monoclinic MgAlO(PO4) in P21/c, #14 / r2SCAN / stiffness coefficient c46 14.1 GPa